Calculations on a gain peak (mostly the O-H stretch of weakly hydrogen-bonded OH bonded to Si) in the infrared difference spectrum (after less before, reacting groups only, field normal to the surface, 20 cm-1 line width) of the step Y-O-H* + HfCl4 → Y-O-HfCl3* + HCl (earlier: YCp3 binds at O-H and loses Cp as CpH, then H2O replaces the grafted group's Cp with OH, releasing CpH (twice)) on α-cristobalite SiO₂(101) surface with 4.9 single silanol groups per nm² (cell area 1.6 nm²) with r2SCAN+rVV10 (remark: such values missed their lab check in r2SCAN+rVV10; one OH had gained or lost an atom beforehand, which the equation doesn't show; noisy force constants; the product may have lower forms) yield a harmonic wavenumber of 3754 cm-1.

With r2SCAN+rVV10, we obtain for the band of the wag of CH2 bonded to C and Ru (the higher in wavenumber of 2 such; one mode per cell) at the reacting site after the step Ru(dmbd)(CO)3 → Ru(dmbd)(CO)2* + CO (dmbd = 2,3-dimethylbutadiene) on β-Si3N4(0001) with 6.0 NH2 and 6.0 NH per nm² (1.5 nm² cell) (remark: such values missed their lab check in r2SCAN+rVV10; the product may have lower forms) a harmonic wavenumber of 984 cm-1 and a harmonic wavenumber with D in place of H of 761 cm-1.